Simulation summary

| crystal | symmetry | case | method | remark | result |
|---|---|---|---|---|---|
| silicon-doped Pca2_1 HfO<sub>2</sub> (6.25% of cation sites) with the dopants filling neighbouring cation planes perpendicular to the polar c axis successively | - | Hf<sub>30</sub>Si<sub>2</sub>O<sub>64</sub> simulation cell under stress-free conditions, homogeneous 180° switching with the roles of the ferroelectric and spacer layers reversed | HSE06 on r2SCAN+rVV10 geometries | another path to the same state is lower | theoretical band gap (at the transition state) 6.4 eV |
| Si(110):Cl | - | reaction SiH2(g) + Cl* → SiH2Cl* (insertion in a surface bond) at a surface Si atom, 1.25 nm² supercell | rev-vdW-DF2//r2SCAN+rVV10 | not checked against measurements; a structure isn't fully relaxed; includes the strain of a crowded layer | adsorption energy before reaction (negative if bound) -0.49 eV; reaction energy (from the separated reactants to the product) -2.55 eV |
| Al on Zn's site with added H near the interface of amorphous Al2O3 on amorphous InGaZn4O7 | - | 2.3 Å into the amorphous InGaZn4O7 from interface 1 | r²SCAN | one site in one model; not checked against measurements | binding energy (positive if bound) relative to interstitial H 6.9 Å into the amorphous InGaZn4O7 (Fermi level at the VBM of amorphous InGaZn4O7) -0.34 eV; binding energy (positive if bound) relative to interstitial H 6.9 Å into the amorphous InGaZn4O7 (Fermi level at mid-gap of amorphous InGaZn4O7) -0.34 eV; binding energy (positive if bound) relative to interstitial H 6.9 Å into the amorphous InGaZn4O7 (Fermi level at the CBM of amorphous InGaZn4O7) -0.34 eV |
| amorphous phase of In-Ga-Zn-O with 3:1:2 cation stoichiometry | - | Ga atom (bonded to 4 O; 3.09 Å from the defect) at interstitial H (charge -1; as a hydroxyl; nearest metals In at 2.6 Å, In at 2.6 Å, Ga at 2.7 Å, Zn at 2.8 Å and In at 3.1 Å) | HSE06 on r2SCAN geometries | such values missed their lab check; a learned potential made the glass; it may ionize in a larger cell; metals trap two of the electrons, and in HSE06 such forms are almost never as stable as charge +1 | quadrupole coupling C_Q of ⁷¹Ga -17.8 MHz |
| the gas-phase ion-pair formation e⁻ + MgHEt → MgH⁺ + C2H5⁻ + e⁻ | - | - | r2SCAN-D4//ωB97X-D3(BJ) | not checked against measurements | thermochemical threshold energy at 0 K 9.62 eV |
| α-quartz SiO2 | P3221 | interstitial Pt, in its lowest form at each charge | HSE06 | not checked against measurements | transition level above valence band (+1/0) 3.56 eV; pressure coefficient of the transition level's height above the valence band (+1/0) 41 meV/GPa; pressure coefficient of the transition level's depth below the conduction band (+1/0) 65 meV/GPa |
| gaseous Ge(vinyl) | - | name: vinylgermanium | ωB97M-V//ωB97X-D3(BJ) | - | Ge 4p share of the orbital emptied by vertical ionization 91 %; C 2p share of the orbital emptied by vertical ionization 5 %; root-mean-square radius of the orbital emptied by vertical ionization 1.8 Å |
| aqueous [Pd(C3H2O4)(H2O)2] | - | square planar, singlet, ligand bound by 2 carboxyl O; ligand, in any protonation state: malonate | B3LYP-D4/C-PCM with no outer waters | - | bond length from Pd to the ligand's carboxyl O 1.984 Å; bond length from Pd to water 2.084 Å |
| ligand substitution [Ni(H<sub>2</sub>O)<sub>6</sub>]²⁺ + C<sub>6</sub>H<sub>4</sub>N<sub>3</sub>⁻ ⇄ [Ni(C<sub>6</sub>H<sub>4</sub>N<sub>3</sub>)(H<sub>2</sub>O)<sub>5</sub>]⁺ + H<sub>2</sub>O in aqueous medium | - | ligand, in any protonation state: benzotriazole | ωB97M-V/C-PCM//B3LYP-D4 with no outer waters | the same calculation in ωB97M-V/SMD missed its lab check | log10 of the binding constant at 25 °C 10.0 |
| reaction [Si(H<sub>3</sub>SiO<sub>4</sub>)<sub>2</sub>(OH)<sub>2</sub>](aq) ⇌ [Si(H<sub>2</sub>SiO<sub>4</sub>)(H<sub>3</sub>SiO<sub>4</sub>)(OH)<sub>2</sub>]⁻(aq) + H⁺(aq) | - | ligand, in any protonation state: silicate | DLPNO-CCSD(T)/CBS//B3LYP-D4 plus ωB97M-V/SMD solvation with no outer waters and a literature proton hydration energy | the same calculation in ωB97M-V/SMD missed its lab check; the method's mean absolute error on like measurements is 4.4 log units | pKa at 25 °C 8.5 |
| Si0.5Ge0.5(100)-(2×1), with one H on each dimer atom, then modified (added HCl: 1.6 per nm²) | - | recoil ejection of GeH2 from the surface, kick along the outward normal to the group GeH2 as a whole, which has 1 Ge-Ge and 1 Ge-Si bonds to the surface and whose Ge lies 1.82 Å below the highest atom, 1.22 nm² cell at 0 K | PBEsol on r2SCAN geometries | not checked against measurements | frozen-atom removal energy (to take neutral GeH2 far away with every atom frozen) 4.39 eV |
| Ir | Fm-3m | non-close-packed step running along [11-2] on the (111) surface, unreconstructed, monatomic step, from vicinal (132), terrace width 5.4 Å | PBEsol | - | lowering of the step energy by relaxation (per period) 286 meV; number of missing neighbours per period (within 3.25 Å, beyond the terraces') 4; step period 4.70 Å; step height 2.21 Å |
| reaction MoCp(CO)2(NO)* + O* → Mo(cyclo[CCHCHCHCH])(CO)2(NO)* + OH* on Mo(110) | - | - | rev-vdW-DF2 | this method puts whole depositions too far uphill; a ligand is bound by another atom than usual | reaction energy (each species adsorbed separately) 0.88 eV |
| gas-phase ion-pair formation e⁻ + SbH2Et → SbH2⁻ + C2H5⁺ + e⁻ | - | - | CCSD(T)//ωB97X-D3(BJ) | not checked against measurements | thermochemical threshold energy at 0 K 9.00 eV |
| polar orthorhombic Hf<sub>0.5</sub>Zr<sub>0.5</sub>O<sub>2</sub> (space group 29) with a cation-site Ti fraction of 9.38% | - | at zero stress, single quasirandom Zr<sub>15</sub>Hf<sub>14</sub>Ti<sub>3</sub>O<sub>64</sub> supercell without domain walls, tensor axes: 1 long axis, 3 along P (P = 0 in fluorite) | PBEsol | not checked against measurements | elastic constant C44 79 GPa; elastic constant C55 73 GPa; elastic constant C66 116 GPa |
| HfO<sub>2</sub> | Pca2<sub>1</sub> | Mg interstitial, under the most favourable growth conditions for the dopant, Δμ_Mg = -0.31 eV relative to the elemental phase | r2SCAN with HSE06 band edges | a lower state may be missing; not checked against measurements | formation energy with Fermi level at valence band top (charge +2) -4.73 eV; formation energy with Fermi level at valence band top (charge 0) 5.09 eV; formation energy with Fermi level in mid gap 1.36 eV |